When a pair made of substitutional Pt and substitutional Ga (Pt_{Si}–Ga_{Si}) in diamond cubic Si in Fd-3m, no. 227 (charge 0, spin 1/2, about Cs symmetry, nucleus: Si with 3 Si at 2.34 to 2.36 Å and 1 Ga at 2.39 Å, 4.01 Å from the atom with the most spin) is calculated with HSE, the Voronoi atomic spin population ρ is 0.040 electrons, the atomic s spin population ρs (PAW sphere) is 0.003 electrons and the PAW-sphere p spin population of the atom is 0.017 electrons.
When a pair made of a Si dopant on a Hf site and a La dopant on a Hf site (Si_{Hf}–La_{Hf}) in polar orthorhombic HfO₂ in Pca2₁, no. 29 (charge 0, spin 1/2, about C1 symmetry, nucleus: Si with 4 O at 1.66 to 1.70 Å, part of the defect, 3.01 Å from the atom with the most spin) is calculated with r2SCAN on HSE06 geometries (remark: a lower, rearranged state exists; the electron may be partly the host's own), the Voronoi atomic spin population ρ is -0.003 electrons.
When a pair made of a F interstitial and a Be dopant on a Si site (Fᵢ–Be_{Si}) in 4H-SiC (4H polytype, charge 0, spin 1/2, on the hexagonal site of Si, about Cs symmetry, nucleus: Si with 4 C at 1.85 to 1.91 Å, 1.85 Å from the atom with the most spin, mean of 2 alike) is calculated with DD-PBE0 on HSE06 geometries, the Voronoi atomic spin population ρ is 0.005 electrons.
When Ag on Hf's site in HfZrO4 in Pc (polar orthorhombic phase, Hf and Zr in alternate (001) planes, charge +1, spin 1, about C1 symmetry, nucleus: Hf with 7 O at 2.03 to 2.24 Å, 2.24 Å from the atom with the most spin) is calculated with r2SCAN on HSE06 geometries (remark: a lower, rearranged state exists), the Voronoi atomic spin population ρ is -0.007 electrons.
We ran DD-PBE0 on HSE06 geometries on a Pt dopant on an Al site (Pt_{Al}) in α-Al₂O₃ in R-3c, no. 167 (charge 0, spin 1/2, about C1 symmetry, nucleus: Pt with 6 O at 2.00 to 2.19 Å, part of the defect and with the most spin) and found that its Voronoi atomic spin population ρ is 0.633 electrons.
When a pair made of a Si-on-N antisite and a Mg dopant on a Si site (Si_{N}–Mg_{Si}) in β-Si₃N₄ (charge -2, spin 1/2, on the N site with 3 Si at a mean 1.74 Å, about Cs symmetry, nucleus: Si with 4 N at 1.75 to 1.76 Å, 2.83 Å from the atom with the most spin) is calculated with DD-PBE0 on HSE06 geometries, the Voronoi atomic spin population ρ is 0.029 electrons.